First-principles data

Compound & Symmetry & Case & Method & Remark & Surface energy [J/m2] \\
\hline
orthorhombic VCr$_{3}$(110) & Cmcm & t$_{film}$ = 9.3 Å & DFT-LDA & doubtful: it includes the strain energy of another functional's geometry & 3.8 \\
hexagonal IrNi$_{5}$(10$\bar{1}$0) & P$\bar{6}$2m & t$_{film}$ = 15.0 Å & DFT-LDA & doubtful: it includes the strain energy of another functional's geometry & 3.0 \\
LiCaBi & Pnma & (100) surface, 15.4 Å film & GGA-PBEsol & - & 0.9 \\
tetragonal Sc$_{3}$Au$_{2}$Cu(101) & P4/mmm & t$_{film}$ = 12.6 Å & r2SCAN meta-GGA & - & 1.5 \\
Ca2RhZn3 & P63/mmc & (10-10) surface, 9.2 Å film & MACE-MPA-0 (machine-learned potential) & - & 0.7 \\
Ni3B & I-4 & (100) surface, 8.3 Å film & GGA-PBEsol & - & 2.6 \\
orthorhombic NbVSi(001) & Pnma & t$_{film}$ = 11.8 Å & PET-OMat-S (machine-learned potential) & - & 2.7 \\
orthorhombic CoNiSi(110) & Pnma & t$_{film}$ = 7.3 Å & GGA-PBEsol & - & 2.7 \\
tetragonal PtAg$_{3}$(100) & I4/mmm & t$_{film}$ = 6.1 Å & r2SCAN meta-GGA & - & 1.3 \\
monoclinic iron chromium sulfide (FeCr$_{2}$S$_{4}$) & C2/m & (010) slab, t$_{film}$ = 7.8 Å & SCAN+rVV10 & doubtful: it includes the strain energy of another functional's geometry & 0.8 \\
CaIrO3-type magnesium metagermanate(110) & - & t$_{film}$ = 5.4 Å & GGA-PBEsol & - & 1.2 \\
tetragonal Rh$_{4}$Pt$_{5}$Zn(110) & P4/mmm & t$_{film}$ = 3.9 Å & GGA-PBEsol & - & 2.4 \\